Computed values

compound, symmetry, case, method, remark, result
aqueous [RuO3(OH)2]²⁻, -, "trigonal bipyramidal, triplet", B3LYP-D4/C-PCM with no outer waters, -, O-H bond length of the most positive H 0.969 Å; zero-point energy 89.5 kJ/mol; coordination number of Ru 5
amorphous InGaZnO4, -, "O atom (of a hydroxyl; neighbours Ga at 1.88 Å (which has 4 O), Zn at 2.10 Å (5 O), Zn at 2.23 Å (5 O); H at 0.973 Å; 0.97 Å from the defect) at interstitial H (charge +1; as a hydroxyl; nearest metals Ga at 2.4 Å, Zn at 2.5 Å, Zn at 2.7 Å, Zn at 2.8 Å and Ga at 2.9 Å)", HSE06 ΔSCF on r²SCAN geometries, "a learned potential made the glass; includes a lasting rearrangement of the glass; without the cell's charged background, about 0.2 eV higher per unit of positive charge", core-level O 1s binding-energy shift (relative to its element's mean in the defect-free film) 1.81 eV
monoclinic gallium(III) oxide, -, "complex of Ga-site Li and O-site F (Li_Ga–F_O), most stable configuration of each charge state", DFT (r2SCAN), the supercell may bias an open shell's anisotropy; not checked against measurements, "slope of the formation energy with tensile biaxial strain in the (001) plane (charge +1, Fermi level at the valence band top) -105 meV/%; slope of the formation energy with tensile strain under uniaxial stress along [100] (charge +1, Fermi level at the valence band top) -62 meV/%"
bare Mo(110), -, "reaction Si(OH)(OtBu)3 → Si(OtBu)3* + OH* (Si(OH)(OtBu)3 = tris(tert-butoxy)(hydroxy)silane), 1.12 nm² cell", r²SCAN+rVV10, not checked against measurements, "reaction energy (from the separated reactants to the adsorbed products, with the surface annealed) -2.72 eV"
reaction Ta((CH3)3CN)(N(CH3)2)3(NH2)* → Ta((CH3)3CN)(N(CH3)2)3(NH)* + H* on N-terminated ε-TaN(10-11), -, -, rev-vdW-DF2, -, N-H distance in the transition state (breaking bond) 1.35 Å; magnitude of the transition state's imaginary frequency (rigid slab) 1313 cm-1; net Bader charge on the adsorbate in the transition state -1.11 e; zero-point correction to the forward barrier -0.19 eV
clean amorphous Al2O3, -, "bis(ethylcyclopentadienyl)ruthenium adsorbed, A = 1.11 nm² per cell", transition-state theory on rev-vdW-DF2//r²SCAN+rVV10, this method missed its lab check on desorption; includes a rearrangement of the surface; one patch of a glass that a learned potential made, Arrhenius activation energy of molecular desorption (250 °C) 1.43 eV; log10 of the rate constant of molecular desorption in s⁻¹ (150 °C) 1.4; log10 of the rate constant of molecular desorption in s⁻¹ (250 °C) 4.7; log10 of the rate constant of molecular desorption in s⁻¹ (350 °C) 6.9; log10 of the rate constant of molecular desorption in s⁻¹ (450 °C) 8.4
adlayer of Me-amd on Al/Ni-terminated NiAl(110), -, "0.94 nm² cell, Me-amd: N,N'-dimethylacetamidinate", r²SCAN+rVV10//rev-vdW-DF2, "not checked against measurements; the surface itself rearranges; a forced packing, past saturation", "mean formation energy per adsorbate (5.3 per nm², against CH4(g), NH3(g) and H2(g)) 5.68 eV"
amorphous SiO2 with 4.1 × 10¹⁴ F atoms/cm², -, "etch step (*O)SiF3 + CF2(g) → SiF3-CF2-*O (CF2 inserting into the Si-O back bond; once the site has reacted with 1 HF), at a site with one Si that starts bonded to F at 1.56, F at 1.57, F at 1.57 and O at 1.61 Å, whose 1.61 Å bond breaks, 1.45 nm² cell", transition-state theory on RPBE//r²SCAN+rVV10, "r2SCAN+rVV10 missed its lab check on barriers; one patch of a glass that a learned potential made; one site of one small amorphous model; the surface is metastable, as it has a lower form", "log10 of the rate of crossing the barrier in s⁻¹ (from the gas at 1 Torr, per free site, 25 °C) -19.6; log10 of the rate of crossing the barrier in s⁻¹ (from the gas at 1 Torr, per free site, 250 °C) -11.2; log10 of the rate of crossing the barrier in s⁻¹ (from the gas at 1 Torr, per free site, 600 °C) -6.5"
"aqueous conversion of [Sn(OH)(H2O)3]⁺ (distorted seesaw, singlet) to [Sn(OH)(H2O)2]⁺ (trigonal pyramidal, singlet)", -, water in the balanced reaction taken as liquid, PBE0-D3(BJ)/SMD//B3LYP-D4 with no outer waters, not checked against measurements, standard Gibbs energy change at 25 °C -0.2 kJ/mol
Si2H6 adsorbed on the chlorine-terminated Si0.5Ge0.5(100) surface with a (2×1) dimer reconstruction and a single Cl on each dimer atom, -, "coverage 0.82 per nm², reacted: split into SiH3Cl (with Cl from the surface, unbound) and SiH3 (on Ge), 1 Si-Si bond opened", RPBE-D3//r²SCAN+rVV10, not checked against measurements; one random arrangement of the alloy; other products may be lower, reactive adsorption energy from the gas (negative if exothermic) -0.82 eV
beta-Si3N4, P63/m, "Rh on Si's site, net spin 2 μB at charge -1 and 3 μB at charge -2", hybrid DFT (HSE06), "such barriers missed their lab check, and real ones can be far lower", classical capture barrier from the configuration-coordinate curves (electron capture at charge -1) 0.71 eV; Marcus capture barrier (electron capture at charge -1) 0.79 eV; Marcus capture barrier (hole capture at charge -2) 1.86 eV
"aqueous cleavage of the Si-H bond of SiH-H on an edge of a ten-atom cage cut from silicon and capped with H, as on a (100) face (a cluster model of silicon) by HF", -, "3 additional explicit H₂O, etchant at 1 mol L⁻¹, associative reaction path", PBE0-D3(BJ)/SMD//B3LYP-D4, this method missed its lab check, "Gibbs energy barrier at 25 °C (largest rise from the reactants or any minimum reached first) 77.2 kJ/mol; log10 of the Eyring rate per bond in s⁻¹ (25 °C, 1 mol/L of etchant) -0.7"